First-principles data

Formula  System  Method  Remark  Result
an O vacancy with added 2 H near the interface of amorphous ZrO2 on amorphous SiO2  0.3 Å into the amorphous ZrO2 from interface 1  r2SCAN meta-GGA  one site in one model; not checked against measurements  E_bind(2 H) referenced to free atoms, positive for binding, q = +1 for both initial and final states 4.67 eV; E_bind(2 H) referenced to free atoms, positive for binding, q = 0 for both initial and final states 5.37 eV; E_bind(2 H) referenced to free atoms, positive for binding, q = -1 for both initial and final states 5.45 eV; E_bind(2 H) referenced to free atoms, positive for binding, q = -2 for both initial and final states 5.80 eV; energy required to remove 2 H as free atoms, with E_F at the CBM of amorphous ZrO2 5.80 eV
O vacancy with added 2 H near the interface of SiO2 on Si(001) (model 2)  1.4 Å into the amorphous SiO2 from interface 1  HSE06 hybrid DFT  one site in one model; not checked against measurements  E_bind(2 H) referenced to free atoms, positive for binding, q = 0 for both initial and final states 5.03 eV; E_b relative to 2 isolated H atoms (E_b > 0 if bound), E_F at the valence band maximum of Si 5.03 eV; dissociation energy into 2 free H atoms, Fermi level at midgap of Si 5.03 eV; energy to remove 2 H atoms to the free-atom limit, Fermi level at the bottom of the Si conduction band 5.03 eV
an O vacancy with added 2 H near the interface of Hf0.5Zr0.5O2/SiO2 on Si(001)  0.1 Å into the amorphous Hf0.5Zr0.5O2 from interface 2, the first interface of SiO2 with Hf0.5Zr0.5O2  HSE06 hybrid DFT  one site in one model; the defect moves or rebonds away from this site; includes a wider rearrangement of the stack; a lower state of another sort isn't counted; a lower structure may be missing; not checked against measurements  E_bind(2 H) referenced to free atoms, positive for binding, q = +2 for both initial and final states 4.51 eV; E_b relative to 2 isolated H atoms (E_b > 0 if bound), E_F at the valence band maximum of Si 4.51 eV; dissociation energy into 2 free H atoms, Fermi level at midgap of Si 5.17 eV
O vacancy with 2 H atoms added near the interface of a HfO2/SiO2 gate stack on Si0.75Ge0.25(001) strained to Si  0.9 Å into the amorphous SiO2 from interface 1, the upper (001) face of Si0.75Ge0.25 against SiO2  HSE06 hybrid DFT  one site in one model; not checked against measurements  E_bind(2 H) referenced to free atoms, positive for binding, q = 0 for both initial and final states 5.82 eV; energy gained on binding 2 isolated hydrogen atoms, Fermi level at the VBM of Si0.75Ge0.25 5.82 eV; energy released on binding 2 free H atoms, E_F at mid-gap of Si0.75Ge0.25 5.82 eV; binding energy of 2 H atoms with respect to free atoms, positive for bound, Fermi level at the Si0.75Ge0.25 conduction-band edge 5.82 eV
V_O–2H complex near the interface of a-SiO2 on a-InGaZnO4  6.3 Å into the amorphous InGaZnO4 from interface 2  HSE06 hybrid DFT  one site in one model; an unsure charge correction; a lower structure may be missing; the passivant doesn't stay bonded at the defect; includes a wider rearrangement of the stack; its depth differs with its charge; not checked against measurements  E_bind(2 H) referenced to free atoms, positive for binding, at E_F = E_V of a-InGaZnO4 10.81 eV; energy released on binding 2 free H atoms, for E_F at mid-gap of amorphous InGaZnO4 8.18 eV; energy required to remove 2 H as free atoms, with E_F at the CBM of amorphous InGaZnO4 5.56 eV